Computed values

CrP2 in C2/m, (100) surface, 3.5 Å film; r2SCAN+rVV10 (remark: doubtful: it includes the strain energy of another functional's geometry); surface energy 1.61 J/m2
monoclinic Sn5Te6 in C2/m; r²SCAN; formation energy -0.23 eV/atom
trigonal ordered BaAl0.5Ga1.5O4 in P3; SOGGA11 (remark: doubtful: this method may have relaxed the cell to another structure than the given one); computed band gap 4.12 eV
Hf4ZnN2 in P21/m, neutral Hf vacancy (3-fold site), 28-atom cell, from the pure elements; MACE-MPA-0 (machine-learned potential); formation energy 2.46 eV
In2ScAgPd2 in I4mm; MACE-MPA-0 (machine-learned potential); formation energy -0.49 eV/atom
HfSi2C3 in Imm2, (100) surface, 6.4 Å film; HSE06; ionization potential 4.75 eV
trigonal Ta2V2CN3 in P3m1, (11-20) surface, film thickness 7.8 Å; GGA-PBEsol; surface energy 1.73 J/m2
orthorhombic Ca2MgS3 in Immm, (001) surface, film thickness 11.6 Å; WC; electron affinity 1.54 eV
alpha-cristobalite silicon dioxide in P41212, (101) surface, film thickness 8.2 Å; WC (remark: doubtful: it includes the strain energy of another functional's geometry); surface energy 0.96 J/m2 [experimental value: SiO2 (amorphous): mean surface energy = 0.259 J/m² (296 K, surface in air, HF solution calorimetry)]
CaZnSn, slab model of the (001) surface, slab thickness of about 8 Å, indexed in the ordered cell, Ca atoms nearest the surface replaced with La; r²SCAN (remark: doubtful); work function 2.40 eV
Ca2La2Ir in P2/m; HSE06; density of states within about 0.4 eV of the Fermi level 0.718 states/eV per atom
tetragonal Ni4AgAl5 in P4/mmm, (110) surface, film thickness 8.1 Å; HSE03; work function 4.70 eV
orthorhombic Sr2FeO3 in Immm, neutral Kr interstitial (Kr_i), supercell of 30 atoms; r²SCAN (remark: doubtful); net spin moment of the cell 20 μB
TlFeBr4 in Pnna, (001) surface, 15.2 Å film; SevenNet-0 (machine-learned potential) (remark: not the ground state); surface energy 0.02 J/m2
orthorhombic LaZnAl in Pnma, (001) surface, film thickness 11.2 Å; GGA-PBEsol; surface energy 1.44 J/m2
RuNiCu8Al2 in P3m1, Pt substituting for Ni, 1 in 4; r2SCAN+rVV10; density of states within about 0.4 eV of the Fermi level 0.501 states/eV per atom